DFT results

Within DFT-r2SCAN, Y2S2Se (space group No. 71) ([010], [100] shear strain component = +6.75%) (remark: without LO-TO splitting) is found to have a maximum zone-center phonon frequency (no LO-TO splitting) of 310 cm^-1.

Within DFT-PBEsol, Ni5Li (space group P4/mmm) is found to have a D(E) averaged from about 0.2 eV below to about 0.2 eV above E_F of 1.349 states/eV per atom, a spin polarisation near the Fermi level of -71.75 % and a max. atomic spin moment m_s of 0.657 Bohr magnetons.

InAl3Ga3P4Sb3 (space group No. 8) was studied in DFT (LDA) (remark: doubtful: it includes the strain energy of another functional's geometry), where its heat of formation equals -0.26 eV/atom.

Ge2S3 (space group No. 148) (-2% uniaxial deformation along [0001]) was studied in r2SCAN+rVV10, where its avg. transverse strain ε_T equals 0.260 %.

Within TM, Sc3Rh2In3 (space group P-62m) is found to have an atomic volume of 19.4 Å³ per atom.

CsTlTeSe4 (space group No. 8) was studied in MACE-MPA-0 (machine-learned potential) (remark: without LO-TO splitting), where its maximum zone-center phonon frequency (no LO-TO splitting) equals 218 cm^-1.

Mg5S2Se2Te (space group R3m) was studied in DFT-PBEsol, where its atomic volume equals 25.9 Å³ per atom.

SrAu2SiS3Se (space group No. 1) was studied in DFT (LDA), where its effective mass of electrons equals 0.28 m_0.

Within DFT (LDA), TiRu7 (space group No. 42) is found to have a computed band gap of 0.00 eV.

Within DFT-PBEsol, Ba2SrO3 (space group No. 164) is found to have an atomic volume of 19.3 Å³ per atom.

ordered AlP0.5As0.5 (space group No. 156) (biaxially strained by +1.2% in the (0001) plane) was studied in GFN1-xTB (tight binding), where its lowest zone-center optical phonon frequency (negative if imaginary) equals 69.26 cm^-1.

MgZnS2 (space group P-4m2) was studied in DFT-PBEsol, where its heat of formation equals -1.10 eV/atom.